C6H6 on Mo(111) (supercell area of 1.55 nm²) was studied in r2SCAN+rVV10//rev-vdW-DF2 (remark: not checked against measurements; a forced packing, past saturation), where its average adsorption energy per adsorbate at a coverage of 3.2 nm⁻² (negative if bound) equals -1.33 eV.
Within PBEsol Born charges, the cell's unreacted O-H bonds (19, held in place) around the step O-MoF5* + H2O → O-MoF4(OH)* + HF (earlier: MoF6 binds at O-H and loses F as HF) on hydroxylated α-Al2O3(0001) with a bridging OH density of 15.3 nm⁻² (1.4 nm² surface cell) (remark: not checked against measurements; rough, from few k-points) is found to have a summed IR stretch intensity (before the step, E ⊥ surface) of 244 km/mol.